Simulation summary

YMgO (space group Cmce)
functional: r2SCAN meta-GGA
ρ: 3.41 g/cm^3
decomposition energy ΔEd (compound minus competing phases): 66 meV per atom
cohesive energy Ec: 5.02 eV/atom
total DOS at the Fermi energy: 0.17 per eV per atom

AuTlZr (space group P4/nmm)
functional: r2SCAN meta-GGA
enthalpy of formation: -0.26 eV/atom